## monoclinic HfO2 (P21/c), B on Hf's site, charge +3, B relaxed off the site, like an interstitial beside a vacancy, no free-carrier scattering, averaged over directions
PBEsol (partly with r2SCAN force constants) + T-matrix and Boltzmann transport results
remark: the same calculation in r2SCAN missed its lab check on dopants that give free carriers; the defect's scattering is probably a little low; the host's anharmonic force constants fit less well than usual
critical defect density nc for a 10% loss of lattice thermal conductivity (LTC) at 300 K: 2.2e+19 cm^-3
critical defect density nc for a 50% loss of lattice thermal conductivity (LTC) at 300 K: 3.1e+20 cm^-3

## α-cristobalite SiO2(101) with 4.9 single silanols per nm², band of the Si-O stretch of OH bonded to Si (mixed with the motion of the slab's own bonds; 3 modes per cell) at the reacting site after the step O-H* + HfI4 → O-HfI3* + HI, 1.6 nm² cell
r2SCAN+rVV10 results
remark: the product may have lower forms
mean length of the bonds involved in the stretch: 1.621 Å
longitudinal Cartesian force constant between the bonded atoms: 27.4 eV/Å²
assigned motion's contribution to the vibrational band: 72 %